the aqueous cleavage of the Si-F bond of Si(SiH3)3-F (a cluster model of silicon after a halogen's etch) by water (helped by NH4⁺) (3 extra explicit H2O, [etchant] = 1 M, direct route, no adduct) was studied in ωB97M-V/SMD//B3LYP-D4 (remark: this method missed its lab check; the change with temperature is unreliable), where its Gibbs energy barrier at 80 °C (largest rise from the reactants or any minimum reached first) equals 91.8 kJ/mol and its log10 of the Eyring rate per bond in s⁻¹ (80 °C, 1 mol/L of etchant) equals -0.7.
Within HSE06 on r2SCAN+rVV10 geometries, a Pca2_1 ZrO₂ (101) slab in vacuum (8 cation layers) (ε_biaxial = -1.5%, 1 OH⁻(ads) on P+ and 1 H⁺(ads) on P− per cell of area 36 Å², polar axis ∥ [001]) (remark: not checked against measurements; sensitive to the arrangement of H; the k-mesh can miss a band edge) is found to have an ionisation energy (polarization's positive face) of 6.82 eV, an ionisation energy (polarization's negative face) of 6.79 eV, an electron affinity (polarization's positive face) of 1.69 eV, an electron affinity (polarization's negative face) of 1.66 eV and a computed band gap (counting any surface states) of 5.1 eV.
the first intermediate in the aqueous cleavage of the Si-N bond of Si(NHSiH3)2(OH)-NHSiH3 (a cluster model of silicon nitride) by OH⁻ with N(CH3)4⁺ (3 further explicit waters, etchant at 1 mol/L, its parts already together, associative path; at this point: adduct) was studied in ωB97M-V/SMD//B3LYP-D4, where its Si-N Wiberg bond order (bond to the leaving group) equals 0.71, its intrinsic atomic orbital charge on the central Si equals 1.72 e and its intrinsic atomic orbital charge on the leaving N equals -1.17 e.
NH₃ on fluorinated α-Al₂O₃(11̄02) (8.2 terminal and 8.2 bridging F per nm²) (molecular adsorption, coverage 0.82 nm⁻²) was studied in RPBE-D3//r2SCAN+rVV10 (remark: not checked against measurements; the surface is metastable, as it has a lower form; a bond of the surface opens), where its adsorption energy (negative if bound) equals -1.40 eV.
Within rev-vdW-DF2, the reaction C2H2* → 2 CH* on Si-terminated hexagonal MoSi2(10-11) (remark: this method missed its lab check; a much lower path may exist) is found to have an activation barrier from the adsorbed reactant of 1.60 eV and an energy of the transition state relative to the gas-phase reactant of -1.14 eV.
Within HSE06 on r2SCAN geometries, an O atom (bonded to 1 In and 3 Zn; 3.82 Å from the defect) at interstitial H (charge -1; as H on metal; nearest metals In at 1.8 Å, In at 2.0 Å, In at 2.9 Å, Zn at 3.0 Å and Zn at 3.0 Å) in amorphous oxide with a metal composition of In:Ga:Zn = 1:1:2 (remark: such values missed their lab check; a learned potential made the glass; usually not the lowest form at this charge; includes a lasting rearrangement of the glass) is found to have a quadrupole coupling C_Q of ¹⁷O of -4.23 MHz.
Within PBEsol, the (533) facet of molybdenum in Im3̄m (non-reconstructed, misoriented from the (211) plane) (remark: not checked against measurements) is found to have a surface energy of 3.4 J/m². In the lab, Mo (Im-3m) shows a mean surface energy of 1.96 J/m² (at melting point).
an Mo atom occupying an Ti site in amorphous TiB₂ (averaged over sites) was studied in RPBE on r2SCAN geometries (remark: not checked against measurements; a learned potential made the glass), where its substitution energy (against bulk Mo and bulk Ti) equals 0.92 eV.